{"compound": "quartz (silica)", "space_group": "P3_221, trigonal", "system": "Ge_Si–Cu_i, ground-state structure at each charge state q", "method": "DD-r2SCAN", "remark": "the supercell may bias an open shell's anisotropy; not checked against measurements", "dΔE_f/dε for (001) in-plane biaxial strain (positive in tension), q = +2, ε_F = 0 at the VBM [meV/%]": -39, "strain derivative of the defect formation energy for uniaxial stress along [100] (tensile strain positive), charge state +2, E_F at the VBM, minimum over defect orientations [meV/%]": -49, "formation energy change per unit tensile strain under [100] uniaxial stress, highest value over orientations, q = +2, E_F at the valence band maximum [meV/%]": 10}
{"compound": "amorphous In-Zn oxide (In:Zn = 2:1)", "system": "In atom (bonded to 6 O at 2.11 to 2.48 Å), defect-free, quenched sample 8", "method": "r2SCAN with semicore states", "remark": "such values missed their lab check, which had only other elements; a learned potential made the glass", "C_Q(¹¹⁵In) [MHz]": 173}
{"compound": "wurtzite ZnS containing 33.3 at.% magnesium relative to total cations", "system": "zero stress, one Zn32Mg16S48 special quasirandom structure (SQS)", "method": "DFT (r2SCAN)", "remark": "not checked against measurements", "static dielectric constant in the c-plane, strain-clamped": 7.60, "c-axis static dielectric constant, strain-clamped": 8.08, "optical dielectric constant normal to the c-axis": 4.76, "ε_∞,∥": 4.85}
{"compound": "InP", "space_group": "F-43m", "system": "ordered alloy with Ge on 1 of 8 In sites, neutral In7GeP8 cell of symmetry F-43m", "method": "RPBE", "mean a-axis lattice parameter in terms of the host cell [Å]": 5.995}
{"compound": "dimolybdenum carbide", "space_group": "Pbcn, orthorhombic", "system": "Si_i diffusion, cell edges ordered a < c < b", "method": "RPBE on r2SCAN geometries", "remark": "not checked against measurements", "diffusion barrier along [001] [eV]": 1.45, "activation energy for migration within the (010) plane [eV]": 2.26, "migration barrier in all three dimensions [eV]": 2.45, "formation energy of the highest transition state for Si migration, referenced to bulk Si [eV]": 4.99}
{"compound": "zircon-type hafnium silicate", "system": "Ni_Hf, charge -1, spin 3/2, about Cs symmetry, nucleus: Ni with 6 O at 1.99 to 2.13 Å, part of the defect and with the most spin", "method": "hybrid DFT (HSE06)", "remark": "not checked against measurements", "nuclear quadrupole coupling constant e²qQ/h of ⁶¹Ni [MHz]": -64.5, "η_EFG": 0.39}
{"compound": "amorphous InGaZnO4 of low density (5.53 g/cm³)", "system": "H atom (neighbours Zn at 1.63 Å (which has 3 O), In at 1.89 Å (5 O); nearest O at 2.70 and 2.74 Å) at an O vacancy holding one H (charge -1; as H on metal; the missing O was bonded to 3 In and 1 Zn; nearest metals Zn at 2.1 Å, In at 2.3 Å, In at 2.5 Å, In at 2.5 Å and In at 2.8 Å)", "method": "HSE06 on r2SCAN geometries", "remark": "such values missed their lab check, which had only other elements; a learned potential made the glass; it may ionize in a larger cell; metals trap two of the electrons, and in HSE06 such forms are almost never as stable as charge +1", "²H C_Q [MHz]": 0.078, "quadrupolar asymmetry": 0.20}
{"compound": "monoclinic zirconia", "system": "Al_Zr–H_i, charge +1, spin 1/2, about C1 symmetry, nucleus: O with 3 Zr at 2.14 to 2.23 Å, with the most spin", "method": "hybrid DFT (HSE06)", "remark": "a lower, rearranged state exists", "smallest-magnitude principal value of the ¹⁷O hyperfine tensor [MHz]": 66.0, "intermediate-magnitude principal value of the ¹⁷O hyperfine tensor [MHz]": 66.7, "¹⁷O HFC principal value A_ii (greatest in magnitude) [MHz]": -288, "core-polarization contribution to the ¹⁷O isotropic hyperfine coupling constant [MHz]": 102}